Computed values

1. chalcopyrite Ga0.5Al0.5As: r2SCAN elastic modulus c11 117 GPa, elastic modulus c12 53.1 GPa, elastic modulus c13 53.2 GPa, elastic modulus c33 117 GPa, elastic modulus c44 59.1 GPa, elastic modulus c66 58.9 GPa
2. Bi2 Mg1 O6 Sn1 (space group R3, #146): r2SCAN elastic modulus c15 -3.3 GPa
3. Cd2 Mg1 S3 (space group Imm2, #44): r2SCAN elastic modulus c11 91.2 GPa, elastic modulus c12 36.5 GPa, elastic modulus c13 53.8 GPa, elastic modulus c22 91.1 GPa, elastic modulus c23 53.3 GPa, elastic modulus c33 72.8 GPa
4. Al1 Ca1 H1 Si1 (space group P3m1, #156): r2SCAN elastic modulus c11 158 GPa, elastic modulus c12 49.8 GPa, elastic modulus c13 23.6 GPa, elastic modulus c33 68.7 GPa, elastic modulus c44 38.9 GPa, elastic modulus c14 -13.1 GPa
5. Cl4 Cu1 Ga1 (space group P-42c, #112): r2SCAN elastic modulus c11 19.3 GPa, elastic modulus c12 6.6 GPa, elastic modulus c13 14.5 GPa, elastic modulus c33 29.2 GPa, elastic modulus c44 12.3 GPa, elastic modulus c66 5.9 GPa
6. Br2 Nb1 O1 (space group C2, #5): r²SCAN+rVV10 and r²SCAN elastic modulus c11 28.3 GPa, elastic modulus c12 8.6 GPa, elastic modulus c13 18.0 GPa, elastic modulus c22 168 GPa, elastic modulus c23 11.6 GPa, elastic modulus c33 104 GPa
7. Mg1 O6 Rh2 Sn1 (space group R3, #146): r2SCAN elastic modulus c15 -2.5 GPa
8. SnGeVO6 (space group P42nm): r²SCAN+U and HSE06 elastic modulus c11 318 GPa, elastic modulus c12 195 GPa, elastic modulus c13 170 GPa, elastic modulus c33 487 GPa, elastic modulus c44 130 GPa, elastic modulus c66 235 GPa
9. LiClO4·3H2O (space group P63mc): r²SCAN+rVV10 and r²SCAN elastic modulus c11 59.7 GPa, elastic modulus c12 24.5 GPa, elastic modulus c13 12.2 GPa, elastic modulus c33 34.8 GPa, elastic modulus c44 11.5 GPa
10. Mo1 O6 V3 (space group R3, #146): PBEsol+U elastic modulus c15 5.0 GPa
11. As2 Ca1 Ga2 O7 (space group R32, #155): r2SCAN elastic modulus c11 141 GPa, elastic modulus c12 76.7 GPa, elastic modulus c13 31.1 GPa, elastic modulus c33 101 GPa, elastic modulus c44 13.8 GPa, elastic modulus c14 5.9 GPa
12. Cs1 H4 N2 O2 P1 (space group P43212, #96): r2SCAN elastic modulus c11 37.8 GPa, elastic modulus c12 20.1 GPa, elastic modulus c13 12.1 GPa, elastic modulus c33 39.6 GPa, elastic modulus c44 10.3 GPa, elastic modulus c66 19.2 GPa
13. MgCd4O5 (space group I-4): r2SCAN elastic modulus c16 13.5 GPa
14. Ru2As3P (space group Pm): r2SCAN elastic modulus c46 -1.1 GPa
15. ZrTiMoO6 (space group Pc): r²SCAN+U and HSE06 elastic modulus c11 278 GPa, elastic modulus c12 195 GPa, elastic modulus c13 164 GPa, elastic modulus c22 278 GPa, elastic modulus c23 165 GPa, elastic modulus c33 440 GPa
16. ordered Hg0.25Zn0.75S (space group P-43m, #215): r2SCAN elastic modulus c11 96.1 GPa, elastic modulus c12 61.9 GPa, elastic modulus c44 38.5 GPa
17. Ag3IrF7 (space group Cm): PBEsol+U elastic modulus c11 42.1 GPa, elastic modulus c12 31.2 GPa, elastic modulus c13 31.7 GPa, elastic modulus c22 58.7 GPa, elastic modulus c23 33.7 GPa, elastic modulus c33 64.7 GPa
18. ordered GeSe0.5S0.5 (space group R3m, #160): r²SCAN+rVV10 and r²SCAN elastic modulus c11 79.0 GPa, elastic modulus c12 22.6 GPa, elastic modulus c13 19.2 GPa, elastic modulus c33 14.6 GPa, elastic modulus c44 9.1 GPa, elastic modulus c14 -3.3 GPa
19. O6 Ta2 Zn1 (space group Imm2, #44): r2SCAN elastic modulus c11 408 GPa, elastic modulus c12 48.8 GPa, elastic modulus c13 178 GPa, elastic modulus c22 418 GPa, elastic modulus c23 84.1 GPa, elastic modulus c33 298 GPa
20. Au2 Ge1 S3 (space group Cmc21, #36): r²SCAN+rVV10 and r²SCAN elastic modulus c44 36.2 GPa, elastic modulus c55 12.3 GPa, elastic modulus c66 5.9 GPa
21. O1 P1 Sb1 Sr4 (space group I4mm, #107): r²SCAN+rVV10 and r²SCAN elastic modulus c11 98.8 GPa, elastic modulus c12 26.9 GPa, elastic modulus c13 25.6 GPa, elastic modulus c33 81.3 GPa, elastic modulus c44 29.0 GPa, elastic modulus c66 34.4 GPa
22. MgZnSn2As4 (space group I-4): r²SCAN+rVV10 and r²SCAN elastic modulus c16 -0.8 GPa
23. Zn3B7O13Cl (space group R3c): r2SCAN elastic modulus c11 298 GPa, elastic modulus c12 97.3 GPa, elastic modulus c13 82.1 GPa, elastic modulus c33 252 GPa, elastic modulus c44 94.3 GPa, elastic modulus c14 -10.9 GPa
24. HfZr2Ni4Sb4 (space group I-42m): r2SCAN elastic modulus c11 223 GPa, elastic modulus c12 68.9 GPa, elastic modulus c13 67.9 GPa, elastic modulus c33 216 GPa, elastic modulus c44 63.4 GPa, elastic modulus c66 70.0 GPa
25. GaPO2S2 (space group C2): r2SCAN elastic modulus c46 -0.6 GPa
26. F1 La1 Te1 (space group P-6m2, #187): r2SCAN elastic modulus c11 134 GPa, elastic modulus c12 65.1 GPa, elastic modulus c13 36.7 GPa, elastic modulus c33 123 GPa, elastic modulus c44 38.8 GPa
27. LiSrB3S6 (space group Cc): r2SCAN elastic modulus c44 8.7 GPa, elastic modulus c55 7.7 GPa, elastic modulus c66 15.9 GPa, elastic modulus c15 8.1 GPa, elastic modulus c25 0.6 GPa, elastic modulus c35 -0.7 GPa
28. ordered Sc0.5Al0.5N (space group Pmc21, #26): r2SCAN elastic modulus c44 115 GPa, elastic modulus c55 96.4 GPa, elastic modulus c66 27.9 GPa
29. SrAl2SiO3N2 (space group P212121): r2SCAN elastic modulus c44 68.2 GPa, elastic modulus c55 62.5 GPa, elastic modulus c66 82.2 GPa
30. Al1 O6 Y3 (space group Cmc21, #36): r2SCAN elastic modulus c44 65.3 GPa, elastic modulus c55 58.6 GPa, elastic modulus c66 52.9 GPa
31. Ag2 S4 Si1 Zn1 (space group Pc, #7): r2SCAN elastic modulus c11 116 GPa, elastic modulus c12 49.8 GPa, elastic modulus c13 50.7 GPa, elastic modulus c22 89.2 GPa, elastic modulus c23 54.4 GPa, elastic modulus c33 92.5 GPa
32. SrLa3MgAlO8 (space group Amm2): r2SCAN elastic modulus c44 91.3 GPa, elastic modulus c55 92.2 GPa, elastic modulus c66 95.7 GPa